Simulation summary

bare Mo(110) slab, surface Mo atom (bonded to 10 Mo, and to C of the adsorbate; 0.1 Å above the adsorbate-free surface's top heavy atom; one of 2 alike) beside intact adsorbed C2H2, coverage 0.89 per nm²; RPBE ΔSCF on r²SCAN+rVV10 geometries; Mo 3d5/2 core-level binding energy (CLBE, Fermi-level reference, aligned to one measured peak) 227.77 eV; Mo 3d5/2 CLS relative to the substrate component -0.12 eV